Calculated properties

1. CuPdO2 (space group P42/mmc, tetragonal): r2SCAN+U calculated E_g^dir 1.46 eV
2. Cs2Sb3 (space group Fmmm, orthorhombic): r2SCAN+rVV10 net magnetic moment μ 0.00 μB per atom
3. LiIn3AlAs3Se2 (space group Imm2, orthorhombic): r2SCAN+rVV10 shear modulus 24 GPa, Young's modulus 63 GPa
4. BaTiO(BO3)F (space group P1, triclinic): DFT (r2SCAN) r2SCAN-calculated ε_inf 3.38
5. InGaAsTe (space group R3m, rhombohedral): DFT (r2SCAN) shear modulus 28 GPa, Young's modulus 72 GPa
6. (0 0 1) PbBi6O12 surface (space group P-1, triclinic): DFT (r2SCAN) valence band maximum below the vacuum level 4.86 eV
7. FeGeS (space group Pmn21, orthorhombic): hybrid DFT (HSE06) calculated E_g^dir 1.48 eV
8. Zn5Ga12O2N14 (space group Imm2, orthorhombic), temperature: 300: Boltzmann equation in the hybrid HSE06 mean phonon thermal conductivity at 300 K from Boltzmann transport with the HSE06 hybrid functional 38.47 W m⁻¹ K⁻¹, lowest directional lattice thermal conductivity at 300 K from the Boltzmann transport equation with HSE06 9.82 W m⁻¹ K⁻¹, ratio of maximum to minimum directional lattice thermal conductivity at 300 K from the Boltzmann transport equation with HSE06 5.51, average phonon linewidth as a percentage of frequency at 300 K from a BTE calculation at the HSE06 level 0.40 %, coherence fraction κ_C/κ_L at 300 K (HSE06, BTE) 0.76 %
9. AuGaO2 (space group P63/mmc, hexagonal): DFT (r2SCAN) average volume per atom 12.0 Å3/atom
10. MgRhIrS4 (space group Imma, orthorhombic), temperature: 300: hybrid DFT (HSE06) lattice thermal conductivity along the most conductive direction at 300 K from the Boltzmann transport equation with HSE06 34.34 W m⁻¹ K⁻¹, mean lattice contribution to the thermal conductivity at 300 K with all elements monoisotopic (Boltzmann equation, HSE06) 30.85 W m⁻¹ K⁻¹, four-phonon scattering fraction for heat-carrying phonons at 300 K (BTE, HSE06) 3.0 %, phonon mean free path at 50% cumulative lattice thermal conductivity at 300 K (BTE, HSE06) 260.3 nm, lattice thermal conductivity along the a axis at 300 K from the Boltzmann transport equation with HSE06 34.34 W m⁻¹ K⁻¹, lattice thermal conductivity κ_b at 300 K from HSE06 BTE calculations 28.14 W m⁻¹ K⁻¹
11. MgMnGe (space group P4/nmm, tetragonal): DFT (r2SCAN) net magnetic moment μ 0.00 μB per atom
12. Ga4Ge3O12 (space group C2/m), temperature: 300: DFT (r2SCAN) κ_ph ∥ c (300 K, BTE, r2SCAN) 11.18 W m⁻¹ K⁻¹
13. LuTaP2 (space group P63/mmc), (10-13) surface: DFT (r2SCAN) E_surf 1.69 J/m^2
14. Ti2B2C (space group P63/mmc, hexagonal): phonons alone in r2SCAN, at 300 K electronic mean free path ℓ at T = 300 K calculated with r²SCAN 33.0 nm
15. ScSbSe (space group P4/nmm, tetragonal): DFT (r2SCAN) E_form -1.24 eV/atom
16. FeF3 (iron(III) fluoride) (space group R-3c, rhombohedral), temperature: 300: Boltzmann equation in PET-OMat, on a structure that the potential relaxed and DFT didn't Tr(κ_L)/3 at 300 K (BTE, ML interatomic potential) 6.08 W m⁻¹ K⁻¹, highest principal lattice thermal conductivity at 300 K from the Peierls–Boltzmann equation with a machine-learned force field 7.62 W m⁻¹ K⁻¹, κ_L along the lowest-κ direction at 300 K (MLIP, BTE) 5.31 W m⁻¹ K⁻¹, anisotropy factor κ_lat(max)/κ_lat(min) at T = 300 K from the BTE with MLIP force constants 1.43, direction-averaged LTC in the isotopically pure limit at 300 K (MLP-based phonon BTE) 6.08 W m⁻¹ K⁻¹, mean relative phonon linewidth at 300 K (BTE, machine-learning potential) 2.73 %
17. SrLaRhRuO6 (space group Pm, monoclinic), double counting: fixed, bands: r2scan, kelvin: 600: r2SCAN+DMFT at 600 K with a fixed double counting, paramagnetic, with an assumed rate for phonons electrical resistivity ρ of the paramagnetic phase at 600 K from DMFT 1708 μΩ cm, Seebeck coefficient S of the paramagnetic phase at T = 600 K from DMFT 17 μV/K
18. Pb2TeI2 (space group R-3m, rhombohedral), scheme: MBD-FI, parts: layers: HSE06+MBD-FI (on r2SCAN+rVV10's structures) exfoliation energy E_exf from HSE06 with the MBD-FI dispersion correction 8.1 meV/Å^2
19. Ta2V4O9 (space group P-3c1), temperature: 300, grain: 50: r2SCAN+U (remark: without scattering by spins) lattice thermal conductivity along the most conductive direction at 300 K (BTE, r2SCAN+U) 11.74 W m⁻¹ K⁻¹, directionally averaged isotopically pure lattice thermal conductivity κ_lat at 300 K from the Boltzmann transport equation with r²SCAN+U 11.28 W m⁻¹ K⁻¹, a-axis lattice thermal conductivity κ_lat at 300 K (r2SCAN+U, phonon BTE) 11.74 W m⁻¹ K⁻¹, r2SCAN+U phonon thermal conductivity in the b direction at 300 K from the Boltzmann transport equation 11.74 W m⁻¹ K⁻¹, lattice thermal conductivity along the c axis at 300 K (BTE, r2SCAN+U) 10.23 W m⁻¹ K⁻¹
20. BaCuScS3 (space group Cmcm, orthorhombic): DFT (r2SCAN) calculated density 4.42 g/cc, energy relative to the most stable decomposition products -67 meV per atom, cohesive energy per atom 5.02 eV/atom
21. Hf2TiTe2 (space group I4/mmm, tetragonal): r2SCAN+D4 calculated density 8.94 g/cc, energy relative to the most stable decomposition products 10 meV per atom, density of states at the Fermi level 0.38 per eV per atom
22. MgB2C2 (space group Pbcn, orthorhombic): hybrid DFT (HSE06) calculated E_g 1.71 eV
23. Ti2AlO (space group P63/mmc, hexagonal): DFT (r2SCAN) calculated density 4.50 g/cc, energy relative to the most stable decomposition products 64 meV per atom, cohesive energy per atom 5.55 eV/atom, density of states at the Fermi level 0.60 per eV per atom
24. TlPb6MnFeSi6O21 (space group R-3, rhombohedral): DFT (r2SCAN) net magnetic moment μ 0.00 μB per atom
25. CuTa3O8 (space group Pmma, orthorhombic): r2SCANh ε_∞ 5.17, frequency of the lowest Γ-point optical mode -41 cm-1, max. Gamma-point phonon frequency (incl. LO/TO splitting) 952 cm-1
26. Pb3Hf2S7 (space group Cmc21, orthorhombic): HSE06, on the structure from r2SCAN+rVV10, of the electrons alone, at long wavelengths HSE06 birefringence 0.047, HSE06 refractive index 2.906
27. NiPtS2 (space group P42/m), (100) surface, no spin: DFT (r2SCAN) E_surf 1.04 J/m^2
28. CuMo2O7 (space group C2): hybrid DFT (HSE06) calculated E_g^dir 2.78 eV
29. KTaSb2O6 (space group Pa-3), (201) surface: r2SCAN+U E_surf 0.73 J/m^2
30. Tl2Mo4O13 (space group P31c, trigonal): r2SCAN+U calculated density 5.00 g/cc
31. Ca2CuZn2P3 (space group P63/mmc, hexagonal), wavelength: 248: HSE06 with independent particles, at long wavelengths HSE06 independent-particle refractive index in the long-wavelength limit 2.99, static-limit birefringence Δn(0) at the HSE06 independent-particle level 0.024
32. HfTa3Ir4Sn4 (space group P-43m): DFT (r2SCAN) average volume per atom 20.1 Å3/atom